DFT results

the gas-phase reaction ZrCp2(OtBu)2 → ZrCp2(OH)(OtBu) + Me2C=CH2 | transition-state theory on ωB97M(2)//PBE0-D3(BJ) (remark: not checked against measurements) | log10 k_uni (s⁻¹) in the high-pressure limit at 200 °C: -14.8 | log10 k_uni (s⁻¹) in the high-pressure limit at 300 °C: -9.9 | log10 k_uni (s⁻¹) in the high-pressure limit at 400 °C: -6.4
gas-phase reaction Nb(NEt2)5 → NbH(NEt2)4 + EtN=CHMe | transition-state theory on ωB97M(2)//PBE0-D3(BJ) (remark: not checked against measurements) | log10 k_uni (s⁻¹) in the high-pressure limit at 200 °C: -2.6 | log10 k_uni (s⁻¹) in the high-pressure limit at 300 °C: 0.2 | log10 k_uni (s⁻¹) in the high-pressure limit at 400 °C: 2.1
the gas-phase reaction BCl2(NHiPr) → BHCl2 + HN=CMe2 | transition-state theory on CCSD(T)//PBE0-D3(BJ) (remark: not checked against measurements) | log10 k_uni (s⁻¹) in the high-pressure limit at 200 °C: -12.3 | log10 k_uni (s⁻¹) in the high-pressure limit at 300 °C: -7.8 | log10 k_uni (s⁻¹) in the high-pressure limit at 400 °C: -4.7
gas-phase reaction GeMe3(OEt) → GeMe3(OH) + C2H4 | transition-state theory on ωB97M(2)//PBE0-D3(BJ) (remark: not checked against measurements) | log10 k_uni (s⁻¹) in the high-pressure limit at 200 °C: -15.9 | log10 k_uni (s⁻¹) in the high-pressure limit at 300 °C: -10.7 | log10 k_uni (s⁻¹) in the high-pressure limit at 400 °C: -7.0